DFT results

Task: estimate the r2SCAN+D4 result for the (311) face-centered cubic gold surface (3.7-Å-thick slab).
Answer: electron work function 5.17 eV
Measurements on Au (Fm-3m) find a work function of 5.1 eV (approximate value).

Q: What does DFT (LDA) give for a nanosheet of W2S3Se in Cm (3-layer) (remark: doubtful)?
A: The E_vac − E_CBM is 5.08 eV.

Q: What does DFT (r2SCAN) give for Sc2AlInN4 in Pmmm?
A: The hole effective mass (harmonic mean over directions) is 0.396 m_e, the G_VRH is 150.6 GPa, the VRH-averaged elastic modulus E is 365.9 GPa, the Γ-point frequency of the computational cell's topmost phonon branch is 671.9 1/cm, the mixing enthalpy with respect to Pmmm Sc3InN4 and Pmmm Al3InN4 is 45.35 meV atom⁻¹ and the νH is 0.214.

Q: What does HSE06@PBE give for Cd3BeS2Se2 in Cmm2?
A: The calculated largest gap near EF is 2.152 eV and the calculated energy of the lowest unoccupied state relative to the highest occupied state is 2.152 eV.

Q: What does DFT (PBE) give for ScAlPb4Nb2O12 in Amm2?
A: The E_f is -2.20 eV per atom.

Q: What does rev-vdW-DF2 give for a nanosheet of boron nitride in Fmm2 (3-layer)?
A: The E_vac − E_CBM is 2.08 eV.
Measurements on BN (cubic, F-43m) find an electron affinity of -0.3 eV.

Q: What does DFT (PBEsol) give for Zn_Ag in hcp elemental silver in P63/mmc (1-in-36 replacement) (remark: doubtful)?
A: The DOS near EF (about ±0.4 eV) is 0.264 states/eV per atom.

Task: estimate the r2SCAN0 result for H_i^{×} in wurtzite boron monophosphide (supercell size: 72 atoms) (remark: doubtful).
Answer: net magnetic moment of the simulation cell (spin only) 1 Bohr magnetons

Q: What does SevenNet-l3i5+D3(BJ) (machine-learned potential) give for V_O^{×} (site 4 of 4) in monoclinic lanthanum orthotantalate (24-atom simulation cell, with respect to the elemental phases)?
A: The energy of formation is 6.48 eV.

Q: What does hybrid DFT (HSE06) give for Mo2SSe3 in P3m1?
A: The calculated largest gap near EF is 1.181 eV and the calculated energy of the lowest unoccupied state relative to the highest occupied state is 1.181 eV.

Q: What does SevenNet-0 (machine-learned potential) give for the (11-20) GeSiCSn surface in R3m (5.6-Å-thick slab)?
A: The E_surf is 0.68 J/m^2.

Task: estimate the PET-OMat-S (machine-learned potential) result for the (110) Fe2CoNiB2 surface in Fmm2 (5.3-Å-thick slab).
Answer: E_surf 2.51 J/m^2